First-principles data

crystal, space group, measured, method, remark, formation energy from the elements [eV/atom]
Nb4VC2N3, "P-6m2, no. 187", -, PBE+SOC, doubtful: it includes the strain energy of another functional's geometry, -0.9
ZrPtSi, F-43m, -, PET-OMat-S+D3(BJ) (machine-learned potential), -, -1.0
CuCl2, "Fm-3m, no. 225", CuCl2 (C2/m): formation enthalpy = -220.1 kJ/mol (298 K), PBE+D4, -, -0.1
Ag2I3, "R-3c, no. 167", -, PET-OMAD-S (machine-learned potential), -, -0.3
Li3SbS3, "R3c, no. 161", -, r2SCAN+D4, doubtful: it includes the strain energy of another functional's geometry, -1.1
cristobalite-type GeO2, "P41212, no. 92", GeO2 (phase not stated): formation enthalpy = -128.6 kcal/mol (298 K), DFT (PBE), -, -1.6
PbSi2C3, "P3m1, no. 156", -, WC, doubtful: it includes the strain energy of another functional's geometry, 0.5
NbMoS4, "P-3m1, no. 164", -, MACE-MPA-0 (machine-learned potential), doubtful: it includes the strain energy of another functional's geometry, -0.9
HfNbO4, "R-3m, no. 166", -, DFT (r2SCAN), doubtful: it includes the strain energy of another functional's geometry, -3.1
SiGe5C2, "P3m1, no. 156", -, optB86b-vdW, doubtful: it includes the strain energy of another functional's geometry, 0.5
GaIn3P2Sb2, "R3m, no. 160", -, DFT (PBE), -, -0.1
BeLa2Sb2S, P-6m2, -, DFT (r2SCAN), -, -0.9